Computed values

Within PBEsol, CoNiSi4 [P4/mmm] is found to have an average volume per atom of 12.6 Å^3/atom. A free-standing 2D crystal of alpha-arsenic(III) telluride (1 layer thick) was studied in SevenNet-l3i5+D3(BJ) (machine-learned potential), where its cleaving energy equals 0.45 J/m². Within r2SCAN+D3(BJ), In4TeSeS2 [No. 6] is found to have an average volume per atom of 29.9 Å^3/atom. A substitutional As impurity at the Te site (As_{Te}) (4-fold site) in B2Te5 [No. 87] (1 in every 20 substituted) was studied in PBE, where its a-axis lattice constant equals 7.897 Å, its lattice parameter c equals 6.153 Å, its mean dopant–neighbour distance over the 4 closest atoms equals 2.936 Å and its ΔV_atom/V_atom equals -2.402 %. Within LDA, W2TiSnS8 [No. 12] is found to have a density of states N(E) averaged over approximately EF ± 0.4 eV of 0.423 states/eV per atom. The (101) surface of AuTl2 [I4/mcm] (6.8 Å film) was studied in SevenNet-0 (machine-learned potential), where its surface energy γ equals 0.21 J/m². Within r2SCAN, the BeZnSnGeP4 (100) surface [No. 82] (film 5.4 angstroms in thickness) (remark: doubtful) is found to have a work function φ of 4.88 eV. Within revPBE, the Na2CdSnSe4 (010) surface [No. 12] (film 9.9 angstroms in thickness) is found to have an electron affinity of 4.19 eV. Within PBE, Al3B5N8 [No. 8] is found to have a calculated largest Eg near the Fermi energy of 3.143 eV and a calculated energy gap between occupied and unoccupied states of 3.143 eV. Within PBE+D3, a sheet of Sb2Se2Te [R-3m] (2 layers) is found to have an ionization energy of 5.07 eV. Measurements on CaZn5 (P6/mmm) find a formation enthalpy of -138.1 kJ/mol (ξ). CaZn5 [P6/mmm] was studied in LDA (remark: doubtful: it includes the strain energy of another functional's geometry), where its formation enthalpy equals -0.24 eV atom⁻¹. Within PET-OMat-S (machine-learned potential), the (001) surface of Ti3CN2 [Immm] (4.5 Å film) is found to have a surface energy γ of 2.75 J/m². Within r2SCAN, neutral H in an interstitial position (H_{i}) in SnGe4STe4 [No. 1] (30-atom simulation cell, with respect to the elemental phases) (remark: doubtful: it includes the strain energy of another functional's geometry) is found to have an energy of formation of 1.24 eV. Within r2SCAN, the (001) surface of Ag2Al3 [C2/m] (10.0 Å film) is found to have a calculated energy gap of 0.00 eV. Within PBEsol, Ca2MgNi3H9 [No. 164] is found to have an average volume per atom of 8.0 Å^3/atom. Within rev-vdW-DF2, a neutral Sn interstitial in SnMoS4 [P-6m2] (24-atom cell, from the pure elements) is found to have an energy of formation of 0.61 eV.